DFT results

[vdW-DF-cx] In3Al4As4Sb3 (#8), Mg_Al (site 4 of 4), 1 in 12 (remark: doubtful: it includes the strain energy of another functional's geometry): substitution energy E_sub = 0.3 eV
[DFT-HSE06] α-NbPd3, Al_Nb, 1 in 9: substitution energy E_sub = -0.8 eV
[DFT-PBEsol] Th3P4-type hafnium(IV) nitride, Cu_Hf, 1 in 12: substitution energy E_sub = 7.7 eV
[DFT (LDA)] Cd6S5Se (#146), Ga_Cd (site 1 of 4), 1 in 12 (remark: doubtful: it includes the strain energy of another functional's geometry): substitution energy E_sub = 0.9 eV